Compound  System  Theory  Remark  E_B(Ni 2p3/2) − E_B(substrate Ni 2p3/2) [eV]  Initial-state term of ΔE_B(Ni 2p3/2) relative to the substrate line [eV]  ΔBE_final(Ni 2p3/2) vs. substrate peak [eV]
clean NiSi(010) slab (Miller indices referred to the Pnma cell with b shortest)  surface Ni atom (bonded to 4 Si, and to C of the adsorbate; 0.1 Å above the adsorbate-free surface's top heavy atom) beside intact adsorbed Co(CO)3(NO), adsorbate coverage of 0.89 per nm²  r2SCAN ΔSCF on r2SCAN+rVV10 geometries  its lab check passed, but had no case like this; the thin slab distorts; the surface is metastable, as it has a lower form; partly dissociated, with a bond stretched by over 18%; a bond of the surface opens  -0.47  -0.42  -0.05